First-principles data

rutile SnO2 in P42/mnm, +0.75% biaxial strain in the (100) plane | PET-OMat-S+D3(BJ) (machine-learned potential) | energy relative to the unstrained cell 0.887 meV/atom | mean in-plane stress, positive in tension 1.738 GPa
NbAsS in Immm, -1.5% uniaxial strain along [001] | SevenNet-0 (machine-learned potential) | energy relative to the unstrained cell 1.097 meV/atom | uniaxial stress, positive in tension -1.334 GPa
copper indium gallium sulfide Cu2InGaS4 in I-4, +0.75% uniaxial strain along [110] | GGA-PBEsol | energy relative to the unstrained cell 0.295 meV/atom | uniaxial stress, positive in tension 0.647 GPa
zinc-blende SiGe in F-43m, +3.6% biaxial strain in the (111) plane | Tersoff (force field) | energy relative to the unstrained cell 32.35 meV/atom | mean in-plane stress, positive in tension 6.386 GPa
In4Al2P3Sb3 in P3m1, +0.8% uniaxial strain along [11-20] | GGA-PBEsol | energy relative to the unstrained cell 0.286 meV/atom | uniaxial stress, positive in tension 0.504 GPa
indium(II) sulfide in Pnnm, +0.5% biaxial strain in the (100) plane | r²SCAN+rVV10 | energy relative to the unstrained cell 0.236 meV/atom | mean in-plane stress, positive in tension 0.319 GPa
carborundum in Imm2, +1.6% biaxial strain in the (100) plane | PET-OMat-S (machine-learned potential) | energy relative to the unstrained cell 8.515 meV/atom | mean in-plane stress, positive in tension 7.663 GPa
TiSiC2 in R3m, -1% biaxial strain in the (0001) plane | LDA | energy relative to the unstrained cell 3.100 meV/atom | mean in-plane stress, positive in tension -4.491 GPa
V2MoCr in F-43m, -1.5% biaxial strain in the (001) plane | PET-OMat-S (machine-learned potential) | energy relative to the unstrained cell 6.649 meV/atom | mean in-plane stress, positive in tension -5.401 GPa
Hg4Se3S in Amm2, -4.5% uniaxial strain along [010] | GGA-PBEsol | energy relative to the unstrained cell 6.711 meV/atom | uniaxial stress, positive in tension -1.506 GPa
Pb4SnTe5 in R-3m, -3% biaxial strain in the (0001) plane | r²SCAN+rVV10 | energy relative to the unstrained cell 13.16 meV/atom | mean in-plane stress, positive in tension -2.119 GPa
lanthanum iridium hydride LaIrH6 in R-3m, +2.4% biaxial strain in the (11-20) plane | r²SCAN+D3(BJ) | energy relative to the unstrained cell 5.067 meV/atom | mean in-plane stress, positive in tension 3.561 GPa
chalcopyrite zinc silicon nitride, -1.2% biaxial strain in the (001) plane | r²SCAN | energy relative to the unstrained cell 2.871 meV/atom | mean in-plane stress, positive in tension -3.684 GPa
AgCuHgGeSe4 in I-4, +1% biaxial strain in the (100) plane, other dimensions held | PET-MAD-S 1.6+D3(BJ) (machine-learned potential) | energy relative to the unstrained cell 1.756 meV/atom | mean in-plane stress, positive in tension 1.120 GPa
ZnAs in Pbca, -0.8% uniaxial strain along [010] | r²SCAN | energy relative to the unstrained cell 0.473 meV/atom | uniaxial stress, positive in tension -0.994 GPa
potassium sodium barium bromide KNaBa2Br6 in R3, +0.75% biaxial strain in the (0001) plane | r²SCAN | energy relative to the unstrained cell 0.296 meV/atom | mean in-plane stress, positive in tension 0.162 GPa
Mg4Zn2S4TeSe in Cm, +4.5% shear strain between [001] and [010] | LDA | energy relative to the unstrained cell 2.348 meV/atom | shear stress 0.733 GPa
francium indium oxide FrInO2 in I-42d, +2% uniaxial strain along [100], other dimensions held | PET-MAD-S 1.6 (machine-learned potential) | energy relative to the unstrained cell 2.830 meV/atom | uniaxial stress, positive in tension 1.970 GPa
rock-salt indium mononitride in Fm-3m, -1.6% biaxial strain in the (110) plane | PET-OMAD-S (machine-learned potential) | energy relative to the unstrained cell 7.438 meV/atom | mean in-plane stress, positive in tension -5.973 GPa
Mg3ZnTe4 in P-43m, +1.5% biaxial strain in the (111) plane | r²SCAN | energy relative to the unstrained cell 3.357 meV/atom | mean in-plane stress, positive in tension 1.087 GPa
titanium molybdenum silicide Ti3MoSi2 in Fmm2, +1% uniaxial strain along [010] | MACE-MPA-0 (machine-learned potential) | energy relative to the unstrained cell 1.013 meV/atom | uniaxial stress, positive in tension 2.145 GPa
MgCu2SiS4 in Pmn21, +0.5% biaxial strain in the (001) plane | LDA | energy relative to the unstrained cell 0.500 meV/atom | mean in-plane stress, positive in tension 0.688 GPa
Sn6Si3Ge in R3m, +0.5% uniaxial strain along [11-20] | MACE-MPA-0 (machine-learned potential) | energy relative to the unstrained cell 0.108 meV/atom | uniaxial stress, positive in tension 0.239 GPa
BeH2 in I-42d, -3.6% uniaxial strain along [100] | r²SCAN | energy relative to the unstrained cell 2.236 meV/atom | uniaxial stress, positive in tension -2.184 GPa